Simulation summary

NbTiTe (space group P4/nmm, No. 129) by r2SCAN+D3(BJ) => formation energy per atom -0.5 eV per atom
C10H22Cl4Se2Sn (space group C2/c, No. 15), pressurized to 2 GPa by r2SCAN+rVV10 (remark: doubtful) => harmonic average of the effective mass of holes over crystal directions 4.881 mₑ